Calculated properties

optB88-vdW//r2SCAN+rVV10 predicts that the reaction O-[C3H9Si]* + Hf(NEtMe)4 → O-Hf(NEtMe)3* + [C3H9Si]NEtMe (Hf(NEtMe)4 = tetrakis(ethylmethylamido)hafnium) at a full inhibitor layer of (dimethylamino)trimethylsilane (bound by SiMe3(NMe2) + H* → SiC3H9* + C2H7N; 2.8 per nm²), less one molecule per cell, on non-crystalline SiO₂ with 4.1 surface OH groups per square nanometer (supercell area of 1.45 nm²) (remark: not checked against measurements; one patch of a glass that a learned potential made; other bonds change too; the slab has a lower form) has a reaction energy including product desorption, relative to the separated reactants of -2.09 eV.
RPBE//rev-vdW-DF2 predicts that *CHCCCH → *CHCCC + *H over Ru(101̄5) (remark: not checked against measurements) has an energy of reaction with all species adsorbed separately of 0.04 eV.